| Crystal | System | Functional | Remark | log10 of the uptake rate ratio of W(110) to Si3N4 at 150 °C |
|---|---|---|---|---|
| bare W(110) against amorphous Si3N4 having 4.3 NH2 and 4.3 NH sites per nm² | initial uptake of dichlorobis(cyclopentadienyl)hafnium after the inhibitor bis(dimethylamino)dimethylsilane (100 Pa; a layer with a one-molecule gap in each cell wherever it stays), at 10 Pa precursor | transition-state theory on rev-vdW-DF2//r2SCAN+rVV10 (no better than guessing on published processes) | this method missed its lab check on sticking probabilities; first steps on ideal surfaces, not a film's selectivity; one patch of a glass that a learned potential made; the reference surface relaxed to a lower form; the slab has a lower form; this approach missed its lab check on selectivity; uptake on W(110) may be too high | 8.1 |